First-principles data

Within OFR2, a neutral Al vacancy (5-fold site) in La2Pd4InAl3 (C222) (30-atom cell) is found to have a density of states within about 0.4 eV of the Fermi energy of 0.638 states/eV per atom. Within r²SCAN, the (11-20) Ca4PdAu2Ag surface (R-3m, No. 166) (10.1 Å film) is found to have a work function Φ of 2.8 eV. Within HISS, a substitutional Te impurity at the S site (Te_S) (site 1 of 3) in wurtzite-stannite Cu2ZnSnS4 (1 in 16) is found to have a computed energy gap between occupied and unoccupied states of 1.502 eV. Within r²SCAN, RuIr3Co (C2/m, No. 12) is found to have a density of states within about 0.2 eV of the Fermi energy of 0.901 states/eV per atom, a degree of spin polarisation around EF of -6.86 % and a maximum site-projected spin moment of 2.027 μ_B. Within r²SCAN, a substitutional S impurity at the O site (S_O) in Rb2IrO2F4 (C2/m, No. 12) (1 in 8) is found to have a total magnetic moment per cell of 4 μ_B and a maximum site-projected spin moment of 0.456 μ_B. Within HISS, the (001) V11Fe surface (Immm, No. 71) (18.6 Å film) is found to have a work function Φ of 5.0 eV. the (110) IrNiCu2 surface (P4mm, No. 99) (5.5 Å film) was studied in r²SCAN, where its average nearest-neighbour interatomic distance equals 2.461 Å, its extent of the slab's atomic coordinates along the surface normal equals 3.633 Å and its minimum distance between any two atoms equals 2.431 Å. Within r²SCAN, the (11-20) surface of Ta2RuNiSi2 (R3m) (8.1 Å film) is found to have a γ_surf of 2.6 J/m2. A substitutional Si impurity at the Se site (Si_Se) in cinnabar-type HgSe (8.33% Si) was studied in HSE06+D3(BJ) (remark: doubtful), where its computed largest gap near EF equals 0.508 eV. When undoped HgSe (F-43m) is measured, the band gap is 0.0 eV (zero-gap material). Within HSE06, a neutral N interstitial in Pd4In3Al (R3) (32-atom cell, from the pure elements) (remark: doubtful: it includes the strain energy of another functional's geometry) is found to have a defect formation energy of 2.8 eV. Within r²SCAN, neutral antisite Ga on the Mg sublattice (Ga_Mg) in Mg3Ru2Ga3 (P-62m, No. 189) (24-atom cell) is found to have a density of states within about 0.4 eV of the Fermi energy of 0.459 states/eV per atom. Within PET-OMat-S (machine-learned potential), CdZn3Se2Te2 (R3m, No. 160) is found to have a frequency of the lowest Γ-point optical mode (negative values denote imaginary frequencies) of 29.67 1/cm. Within r²SCAN, neutral antisite Fe on the Li sublattice (Fe_Li) in LiAc2FeO6 (Fm-3m, No. 225) (40-atom cell) (remark: not the ground state) is found to have an average outward displacement of the defect's nearest neighbors of -0.161 Å and a maximum change in position of a host atom of 0.161 Å. Within PBEsol, the (010) CsPbAs surface (R3m, No. 160) (6.5 Å film) is found to have an electron affinity χ of 2.6 eV. Within PBEsol, Sr3PSb (Pmmn, No. 59) is found to have a bulk modulus K of 37 GPa. A substitutional Se impurity at the Cl site (Se_Cl) (2-fold site) in NbCl3I (C2/m, No. 12) (1 in 18) was studied in r²SCAN+D3(BJ) (remark: doubtful: the run may have ended in a false, metastable or unconverged electronic or spin state), where its total magnetic moment per cell equals 0.002 μ_B and its maximum site-projected spin moment equals 0.001 μ_B. A (100) film of BaAg2Ge2 (about 9 Å thick, with Cu for the outermost Ag) was studied in PBEsol, where its work function Φ equals 3.6 eV. Within HSEsol+SOC, a freestanding sheet of SnAs (R3m, No. 160) (2 layers) is found to have an electron affinity χ of 4.3 eV. Within HSE06, a substitutional Sn impurity at the Sb site (Sn_Sb) in SrBeSbH (P3m1, No. 156) (1 in 9) (remark: doubtful: it includes the strain energy of another functional's geometry) is found to have an energy of substitution of 1.8 eV. Within BEEF-vdW, a substitutional Sn impurity at the In site (Sn_In) (site 1 of 5) in In5Ga3P8 (P1, No. 1) (1 in 10) is found to have a computed largest gap near EF of 0.796 eV and a computed energy gap between occupied and unoccupied states of 0.000 eV. the (100) CoI2O6 surface (P21, No. 4) (10.8 Å film) was studied in r²SCAN, where its maximum site-projected spin moment equals 2.627 μ_B. Within r²SCAN, the (110) NbRh surface (Pmma, No. 51) (6.5 Å film) is found to have an average nearest-neighbour interatomic distance of 2.610 Å, an extent of the slab's atomic coordinates along the surface normal of 5.435 Å and a minimum distance between any two atoms of 2.568 Å. Within PBEsol, In3Sb2 (P-3m1, No. 164) is found to have a computed energy band gap of 0.0 eV. Bi2Sb4SeTe8 (C2/m, No. 12) was studied in r²SCAN+D3(BJ), where its CBM effective mass equals 0.12 m0. Ag2In2SeTe3 (C2, No. 5) was studied in TM, where its E_form equals -0.2 eV atom⁻¹. The (110) surface of Nb5S2 (I4/mmm) (4.7 Å film) was studied in HSE06, where its work function Φ equals 3.9 eV. Within r²SCAN+D3(BJ)-ATM, the (110) NaTaN2 surface (I-42d, No. 122) (3.8 Å film) is found to have an IP of 4.1 eV. BaCa2Au2 (Cmc21, No. 36) was studied in PBEsol (remark: without LO-TO splitting), where its highest Γ-point phonon frequency equals 200 1/cm. Within HSE06, the (110) surface of In3As2Sb (Cmc21) (13.0 Å film) is found to have a computed lowest direct bandgap of 1.215 eV. Within r²SCAN+rVV10, neutral H in an interstitial position (H_i) in michenerite (PdBiTe) (24-atom cell) is found to have a density of states within about 0.4 eV of the Fermi energy of 0.401 states/eV per atom. Within LDA, Rb4GaI5 (I4, No. 79) is found to have a CBM effective mass of 0.65 m0. Within r²SCAN, Cu substituting for Au (site 2 of 2) in SrAuAs (P-6m2) (1 in 12) is found to have a density of states within about 0.4 eV of the Fermi energy of 0.117 states/eV per atom.